Calculated properties

An O atom (bonded to 3 Zn at 1.87 to 1.92 Å) in a-InGaZnO4 (low density, 5.24 g/cc) (defect-free, melt-quenched sample 8) was studied in HSE06 on r2SCAN geometries (remark: such values missed their lab check; a learned potential made the glass), where its ¹⁷O quadrupolar coupling constant C_Q equals 3.08 MHz.